Calculated properties

r2SCAN+SOC run on AgCu2Al4 (R-3m) finished: density of states within about 0.2 eV of the Fermi energy = 0.332 states/eV per atom
PBEsol run on monoclinic Ag₆AlGa₃ (Cm) (remark: doubtful) finished: density of states within about 0.2 eV of the Fermi energy = 0.334 states/eV per atom
LAK run on rhombohedral Ru₃Co₂Al₅ (R3̄m), under an applied pressure of 3 GPa finished: density of states within about 0.2 eV of the Fermi energy = 0.446 states/eV per atom
WC run on hexagonal Ti₂WRuN₄ (P6̄m2) finished: density of states within about 0.2 eV of the Fermi energy = 0.546 states/eV per atom